Simulation summary

compound	system	theory	remark	thermochemical threshold at 0 K [eV]
gas-phase dissociative attachment (e + MoO2Cl(OH) → OH⁻ + MoO2Cl)	-	CCSD(T)//ωB97X-D3(BJ)	not checked against measurements; some of this molecule's thresholds have a large triples correction	2.81
WF4(OH) + F⁻ channel of DEA to gaseous WF5(OH)	-	r2SCAN-D4//ωB97X-D3(BJ)	not checked against measurements	1.86
gas-phase dissociative electron attachment e⁻ + ZnMe(NHMe) → Zn(NHMe) + CH3⁻	-	PBE0-D3(BJ)//ωB97X-D3(BJ)	not checked against measurements	3.21
gas-phase dissociative ionization e⁻ + InCl(NMe2) → In(NMe2)⁺ + Cl + 2 e⁻	-	r2SCAN-D4//ωB97X-D3(BJ)	not checked against measurements	9.41
gas-phase DEA reaction CFBrI2 + e⁻ → CFI2⁻ + Br	-	PBE0-D3(BJ)//ωB97X-D3(BJ)	not checked against measurements	0.02
gas-phase dissociative ionization e⁻ + Ru(dmbd)(CO)3 → Ru(dmbd)(CO)2⁺ + CO + 2 e⁻	dmbd: 2,3-dimethylbutadiene	ωB97M-V//ωB97X-D3(BJ)	not checked against measurements; far from the other functionals	8.37
the gas-phase dissociative electron attachment e⁻ + SeOF2 → SeOF + F⁻	-	PBE0-D3(BJ)//ωB97X-D3(BJ)	not checked against measurements	0.37
the gas-phase ion-pair formation e⁻ + NOI → NI⁺ + O⁻ + e⁻	-	CCSD(T)//ωB97X-D3(BJ)	not checked against measurements	13.64
the gas-phase dissociative electron attachment e⁻ + NbCl3 → NbCl2 + Cl⁻	-	ωB97M-V//ωB97X-D3(BJ)	not checked against measurements	0.73
the gas-phase ion-pair formation e⁻ + CoCl(CO)3 → CoCl(CO)2⁻ + CO⁺ + e⁻	-	B2GP-PLYP-D3(BJ)//ωB97X-D3(BJ)	not checked against measurements; a ground state's spin is unsure	13.65
gas-phase dissociative ionization e⁻ + SnMe3(GeH3) → SnMe2(GeH3) + CH3⁺ + 2 e⁻	-	ωB97M-V//ωB97X-D3(BJ)	not checked against measurements	12.65
the gas-phase dissociative electron attachment e⁻ + NiCl2(PH3) → NiCl(PH3) + Cl⁻	-	r2SCAN-D4//ωB97X-D3(BJ)	not checked against measurements	-0.42